[a learned potential (on structures that it relaxed and DFT didn't)] LiYSiO4 in Cc, ion: Li, by: vacancy, directions: 1: Em(V_Li) along the lowest-barrier path (MLIP) = 1.39 eV
[a learned potential (on structures that it relaxed and DFT didn't)] Li4SnS4 (lithium orthothiostannate) in P4_2/nmc, ion: Li, by: vacancy, directions: 1: Em(V_Li) along the lowest-barrier path (MLIP) = 0.37 eV